Calculated properties

Calculations on cubic CrRh3(1 1 1) (space group Pm-3m) (8.6 Å thick) with r2SCAN+rVV10 yield a density of states within about 0.2 eV of the Fermi level of 1.074 states/eV per atom, a spin polarisation near the Fermi level of 35.62 % and a largest spin moment on one atom of 3.442 μB. Calculations on monoclinic C2OZr3(0 1 0) (space group C2/m) (4.9 Å thick) with BEEF-vdW yield a density of states within about 0.2 eV of the Fermi level of 0.364 states/eV per atom. Calculations on tetragonal Ru3Ti2Zr(1 1 0) (space group P4/mmm) (8.8 Å thick) with DFT (PBEsol) yield a density of states within about 0.2 eV of the Fermi level of 0.769 states/eV per atom. Calculations on tetragonal CN2NbTi2(1 1 0) (space group I4mm) (8.6 Å thick) with r2SCAN meta-GGA yield a density of states within about 0.2 eV of the Fermi level of 0.379 states/eV per atom.